{"formula": "rutile (titanium(IV) oxide)", "case": "V_{Ti} center, charge -3, spin 1/2, about C1 symmetry, nucleus: Ti with 6 O at 1.75 to 2.14 Å, 1.98 Å from the atom with the most spin", "xc": "PBEsol on HSE06 geometries", "remark": "this charge is never the stable one; the sign means little, as η is near 1", "quadrupole coupling constant eQV_zz/h for titanium-47 [MHz]": 23.3}
{"formula": "interstitial O in non-crystalline In-Zn oxide of metal ratio In:Zn = 1:3", "case": "at a site where it rests at charge 0 as a peroxide ion, with O bonded to Zn at 2.12 Å, In at 2.16 Å, and O bonded to Zn at 1.99 Å, Zn at 2.04 Å, Zn at 2.13 Å", "xc": "HISS", "remark": "a learned potential made the glass; not checked against measurements, and a related check on crystals missed; one site in one model", "(2-/0) CTL below the CBM [eV]": 1.01, "(2-/0) CTL above the VBM [eV]": 1.95}
{"formula": "elemental silicon (Si)", "sg": "No. 227", "case": "recoil event initiated on the silicon sublattice, bonded to 4 Si, 144-atom cell at 0 K, kicked about 3° off [110], 37° from pointing at a bonded neighbour, on a line that passes 0.2 Å from the Si atom 3.8 Å ahead, one trajectory after a recoil of 14.3 eV", "xc": "r²SCAN molecular dynamics", "time to peak potential energy [fs]": 90.3, "recoil atom displacement at peak potential energy [angstrom]": 3.63, "minimum Si–Si pair separation r_min attained in the simulation box [angstrom]": 1.81}
{"formula": "AlN", "sg": "P63mc", "case": "Tl on Al's site at the prismatic stacking fault on (11-20), with a shift of 1/2[1-101], charge 0", "xc": "PBEsol on r²SCAN geometries", "remark": "not checked against measurements", "E_seg at the site nearest the fault plane, negative for binding [eV]": -0.424}
{"formula": "low-density amorphous InGaZnO4 (4.75 g/cm³)", "case": "Zn atom (bonded to 3 O and 1 H; to 4 O without the defect; 2.14 Å from the defect) at an O vacancy holding one H (charge +1; as H on metal; the missing O was bonded to 1 Ga and 3 Zn; nearest metals Ga at 1.7 Å, Zn at 2.0 Å, Zn at 2.3 Å, Zn at 2.6 Å and Ga at 3.8 Å)", "xc": "LAK on r²SCAN geometries", "remark": "such values missed their lab check; a learned potential made the glass", "⁶⁷Zn quadrupolar coupling constant C_Q [MHz]": 43.8}
{"formula": "gas-phase ion-pair formation e⁻ + Ta(NtBu)H3 → Ta(NtBu)H2⁺ + H⁻ + e⁻", "xc": "PBE0-D3(BJ)//ωB97X-D3(BJ)", "remark": "not checked against measurements", "reaction threshold energy from thermochemistry at 0 K [eV]": 9.64}
{"formula": "gaseous SiCl3(OH)", "case": "name: trichloro(hydroxy)silane", "xc": "binary-encounter-Bethe (BEB) theory on Hartree-Fock orbitals with an ωB97M-V threshold", "remark": "not checked against measurements", "electron-impact total ionization cross section (TICS) at 100 eV [Å²]": 12.3, "electron-impact total ionization cross section (TICS) at 200 eV [Å²]": 9.80, "electron-impact total ionization cross section (TICS) at 500 eV [Å²]": 5.74, "electron-impact total ionization cross section (TICS) at 1000 eV [Å²]": 3.47}
{"formula": "amorphous Ga-Zn-O with Ga:Zn = 1:2", "case": "Zn atom (bonded to 3 O; to 4 O without the defect; 1.85 Å from the defect) at an O vacancy holding one H (charge -1; as H on metal; the missing O was bonded to 1 Ga and 3 Zn; nearest metals Zn at 1.5 Å, Zn at 1.6 Å, Zn at 1.8 Å, Zn at 2.0 Å and Zn at 3.3 Å)", "xc": "LAK on r²SCAN geometries", "remark": "such values missed their lab check; a learned potential made the glass; metals trap two of the electrons, and in HSE06 such forms are almost never as stable as charge +1; the sign means little, as η is near 1", "⁶⁷Zn quadrupolar coupling constant C_Q [MHz]": -19.8}
{"formula": "freestanding (110)-oriented cubic Fm-3m ZrO2 thin film with a thickness of 8 cation layers", "case": "with 3 H2O taken up on each face per 36 Å² cell", "xc": "one-shot HSE06 on r²SCAN+rVV10 orbitals and geometries", "remark": "not checked against measurements; the film left that phase as it relaxed, and what it became depends on the search; some molecules are loosely bound and turn easily; sensitive to the arrangement of H; the k-mesh can miss a band edge", "IP (average of both sides) [eV]": 8.02, "mean of the top- and bottom-surface EAs [eV]": 2.00, "calculated band gap Eg (counting any surface states) [eV]": 6.02}
{"formula": "amorphous SiO2 with 4.1 OH per nm²", "case": "reaction Hacac → acac* + H* (by O-H scission, opening one of the surface's Si-O bonds; Hacac = acetylacetone (enol)), 1.45 nm² cell, gas at 10 Pa", "xc": "transition-state theory on r²SCAN+rVV10", "remark": "this method missed its lab check on sticking probabilities; one patch of a glass that a learned potential made; the product can fall back, so it assumes a further step that takes 1 s; the slab has a lower form; with estimated vibrations", "log10(net TOF / s⁻¹) at 150 °C, without competing reactions": -5.0, "log10(net TOF / s⁻¹) at 250 °C, without competing reactions": -5.8, "log10(net TOF / s⁻¹) at 350 °C, without competing reactions": -7.3, "log10(net TOF / s⁻¹) at 450 °C, without competing reactions": -8.3}
{"formula": "clean Si(001)-2×1", "case": "neutral Pb atom on Si's site, 2.36 nm² cell", "xc": "HSE06-D3(BJ)//r²SCAN+rVV10", "remark": "r2SCAN+rVV10 missed its lab check", "ΔE(9→6), negative when favorable [eV]": -0.03}
{"formula": "O vacancy near the interface of SiO2 on Si3N4", "case": "2.7 Å into the amorphous SiO2 from interface 1, at a site bonded to 2 Si", "xc": "TASK", "remark": "one site in one model; the same calculation in HSE06 missed its lab check", "defect level (+2/+1) above EV of a-Si3N4 [eV]": 0.28, "defect level (+1/0) above EV of a-Si3N4 [eV]": 0.24, "defect level (0/-1) above EV of a-Si3N4 [eV]": 3.51}